Simulation summary

When the reaction O-[C4H12NSi]* + Hf(OtBu)4 → O-Hf(OtBu)3* + [C4H12NSi]OtBu (Hf(OtBu)4 = tetrakis(tert-butoxo)hafnium) at a full inhibitor layer of bis(dimethylamino)dimethylsilane (bound by SiMe2(NMe2)2 + H* → SiC4H12N* + C2H7N; 1.7 per nm²), less one molecule per cell, on a-HfO2 (6.7 OH/nm²) (1.19 nm² cell) is calculated with optB88-vdW//r2SCAN+rVV10 (remark: not checked against measurements; from a constrained structure, not a true saddle; one patch of a glass that a learned potential made), the transition-state energy (relative to the separated reactants) is -0.38 eV.

We ran HSE06 on r2SCAN geometries on a Ga atom (bonded to 5 O at 1.85 to 2.06 Å) in low-density a-InGaZnO4 model with ρ = 4.75 g·cm⁻³ (defect-free, quenched sample 7) (remark: such values missed their lab check; a learned potential made the glass) and found that its quadrupole coupling C_Q of ⁷¹Ga is 8.4 MHz.

When boron in place of an tantalum atom in amorphous TaN (mean over sites) is calculated with RPBE on r2SCAN geometries (remark: not checked against measurements; a learned potential made the glass; some hops differ from the host atom's; some hops don't start from their lowest state; sites were chosen for an easy hop of the host's atom), the binding energy to a neighbouring Ta vacancy (positive if they attract) is 0.67 eV and the activation energy of the vacancy hop relative to Ta's own (barrier difference less binding) is -0.58 eV.

When gaseous C2H3Cl (name: chloroethylene) is calculated with ωB97M-V//ωB97X-D3(BJ) (remark: the ion is at best metastable), the C 2p share of the extra electron's orbital in the fragmented anion is 79 %, the H 1s share of the extra electron's orbital in the fragmented anion is 11 %, the C 2s share of the extra electron's orbital in the fragmented anion is 7 % and the root-mean-square radius of the extra electron's orbital in the fragmented anion is 1.3 Å.

We ran r2SCAN+rVV10 on the reaction Hf(MeCp)2Me2 → C14H19Hf* + H* (by C-H scission; Hf(MeCp)2Me2 = dimethylbis(methylcyclopentadienyl)hafnium) on bare Pt(111) (1.07 nm² cell) (remark: its electronic state is in doubt) and found that its Bader charge of the reacting Pt atom at the transition state is 0.07 e, its Bader charge of the reacting C atom at the transition state is -0.27 e and its Bader charge of the reacting H atom at the transition state is 0.12 e.

We ran ωB97M-V/C-PCM//B3LYP-D4 on aqueous Si-O scission with NH3 as the etching species (Si(OSiH3)2F-OSiH3 cluster for SiO2) (3 further explicit waters, etchant at 1 mol/L, associative path) (remark: this method missed its lab check; the vibrations don't confirm a saddle) and found that its Gibbs energy of the fourth transition state relative to the separated reactants (Si-O breaks, 25 °C) is 74.0 kJ/mol.

When an F atom (bonded to N of the surface) of reacted F2 (split into F (on N) and F (on Si)) on β-Si3N4(0001) with 6.0 F and 6.0 NH per nm² (coverage 0.67 per nm²) is calculated with r2SCAN on r2SCAN+rVV10 geometries (remark: other products may be lower), the Bader charge of F (ground state) is -0.43 e.

We ran ωB97X-D3(BJ) on the gas-phase H + RhF6 abstraction product complex before dissociation into RhF5 and HF (triplet) and found that its entropy at 298 K and 1 bar relative to the separated reactants is -67.9 J/(mol K), its total Hirshfeld charge on the first reactant's atoms is -0.26 e and its net spin population on the first reactant's atoms is 2.00.